r2SCAN+D3(BJ) predicts that C2 Cu1 K2 O6 [#43] (pressurized to 9 GPa) (remark: doubtful: the result may have an error that comes from the set-up or the analysis) has a directionally averaged hole effective mass (harmonic mean) of 4.607 m₀. MACE-MPA-0 (machine-learned potential) predicts that Pb6 S1 Se1 Te4 [#8] (remark: without LO-TO splitting) has a highest optical phonon frequency at Γ of 160 cm-1. DFT (r2SCAN) predicts that TaAs₂ (tantalum arsenide) [#12] (biaxially strained by -2% in the (001) plane) has a maximum distance from Ta to its first-shell neighbors of 3.354 Å and a strain perpendicular to the (001) plane of 1.173 %. SevenNet-0 (machine-learned potential) gives Fe3Pd3Co2 [Pmmm] (remark: doubtful: it relaxed to a cell whose proportions differ from the given one's by over 8%) a compression modulus of 121 GPa. hybrid DFT (HSE06) predicts that LaPS [Pnma] (+1.5% uniaxial strain along [100]) has a volume of 23 Å^3/atom. hybrid DFT (HSE06) gives LaAlO₃ (lanthanum aluminum oxide) [#11] a calculated band gap E_g of 5.9 eV. In experiments on LaAlO3 (amorphous), the band gap is 5.6 eV. DFT (PBEsol) predicts that intermetallic TaCo₂Ni [#119] (shear strain of +4.5% between the [100] and [001] directions) has a magnetization M of 0.4 Bohr magnetons per atom. vdW-DF2 gives Ir1 La1 O6 Sb1 [#149] (biaxially strained by -3% in the (0001) plane) a magnetization M of 0.1 Bohr magnetons per atom. r2SCAN+rVV10 predicts that thortveitite-type Mg₂As₂O₇ [#12] has a directionally averaged hole effective mass (harmonic mean) of 1.354 m₀ and a median photon energy hν for optical transitions of 11.22 eV. hybrid DFT (HSE06) gives intermetallic BaCa₃Au₆Cu₂ [#160] a volume of 22 Å^3/atom. PBEsol+DMFT predicts that Cr₅Ge₃ (chromium germanide) [#140] has a largest local d moment surviving at long times in the paramagnet of 0.541 Bohr magnetons, a largest instantaneous d-electron local moment of 2.103 Bohr magnetons and a quasi-particle mass in units of the bare band mass of 1.535. PET-OMat-S (machine-learned potential) predicts that TaRh [Pm-3m] has a volume of 16 Å^3/atom. DFT (r2SCAN) gives Al4 N1 P2 Sb1 [#38] (shear strain of +3% between the [010] and [001] directions) a density of electronic states g(E) within roughly 0.2 eV on either side of the Fermi level of 0.126 states/eV per atom, an E_strain of 3.604 meV atom⁻¹ and a shear stress of 1.964 GPa. DFT (PBEsol) predicts that Pb2 S3 Se1 Zn2 [#160] has a calculated band gap E_g of 0.0 eV. GFN1-xTB (tight binding) gives WSSe [P3m1] (remark: doubtful: it relaxed to a cell whose proportions differ from the given one's by over 8%) a directionally averaged hole effective mass (harmonic mean) of 0.803 m₀. PET-OMat-S (machine-learned potential) predicts that As1 Gd4 Ge1 Se2 [#10] has a wavenumber of the lowest-lying optical phonon at the Brillouin zone centre (negative if imaginary) of 65.42 cm-1.